{"compound": "GaIn2P3", "space_group": "#156", "system": "+3.6% shear strain between [1-100] and [11-20]", "method": "DFT (PBEsol)", "average distance from each atom to its closest neighbor [Å]": 2.439, "min. Ga–1NN distance [Å]": 2.350, "longest Ga–neighbour distance in the first coordination sphere [Å]": 2.468}
{"compound": "antimony phosphide", "system": "two-dimensional (2D) nanosheet, +4.5% biaxial strain in its plane", "method": "DFT (PBE)", "average distance from each atom to its closest neighbor [Å]": 2.497, "thickness t measured between outermost atomic centres [Å]": 2.386, "min. Sb–1NN distance [Å]": 2.590, "longest Sb–neighbour distance in the first coordination sphere [Å]": 2.854}
{"compound": "Ca3Mn2O7", "space_group": "Cmcm", "system": "-3.6% biaxial strain in the (001) plane, other dimensions held", "method": "DFT (PBEsol)", "average distance from each atom to its closest neighbor [Å]": 1.925, "min. Mn–1NN distance [Å]": 1.830, "longest Mn–neighbour distance in the first coordination sphere [Å]": 1.852}
{"compound": "cubic perovskite lead titanate", "system": "started as Pmmm", "method": "DFT (PBEsol)", "average distance from each atom to its closest neighbor [Å]": 2.123, "lattice constant a [Å]": 3.921, "shortest distance between lead and a neighbouring atom [Å]": 2.773, "measured": "a = 3.96 Å (cubic perovskite)"}